Calculated properties

formula & symmetry & method & mixing energy relative to SrS and SrSe in the Fm3̄m structure [meV per atom] \\
\hline
Sr₄SeS₃ & Pm3̄m, no. 221 & WC & 11.43 \\